DFT results

When C12H17NOZn (space group P-1, triclinic) is calculated with r2SCAN+rVV10, the mean N Bader volume is 12.5 Å^3, the mean H Bader volume is 6.8 Å^3, the mean Zn Bader volume is 13.5 Å^3, the mean C Bader volume is 9.9 Å^3 and the mean O Bader volume is 14.7 Å^3.